bare ruthenium(0001), reaction Hf(OtBu)4 → C16H35HfO4* + H* (by C-H scission; Hf(OtBu)4 = tetrakis(tert-butoxo)hafnium) at a full inhibitor layer of butanal (bound by butanal → C4H7O* + ½ H2; 3.8 per nm²), less one molecule per cell,, at a gas pressure of 10 Pa, in a 1.57 nm² simulation cell | transition-state theory on r2SCAN+rVV10 (remark: not checked against measurements; assumes that the H is carried off; with estimated vibrations) | log10 of net reaction events per site per second at 150 °C, disregarding competing reactions 0.0 | log10 of net reaction events per site per second at 250 °C, disregarding competing reactions -1.1 | log10 of net reaction events per site per second at 350 °C, disregarding competing reactions -1.8
amorphous Si3N4 with 4.3 NH2 and 4.3 NH per nm², reaction N-H* + HfCp(NMe2)3 → N-Hf(C5H5)(NMe2)2* + HNMe2 (HfCp(NMe2)3 = (cyclopentadienyl)tris(dimethylamido)hafnium) at a full inhibitor layer of acetylacetone (enol) (bound by Hacac + NH2* → C5H7O2* + NH3; 3.4 per nm²), 1.16 nm² cell, gas at 10 Pa | transition-state theory on HSE06-D3(BJ)//r2SCAN+rVV10 (remark: not checked against measurements; from a constrained structure, not a true saddle; its edge-sharing tetrahedra may be unusually reactive; one patch of a glass that a learned potential made; the final products' energy is unknown; the slab has a lower form; with estimated vibrations) | log10 of net reaction events per site per second at 150 °C, disregarding competing reactions -94.2 | log10 of net reaction events per site per second at 250 °C, disregarding competing reactions -77.0 | log10 of net reaction events per site per second at 350 °C, disregarding competing reactions -65.3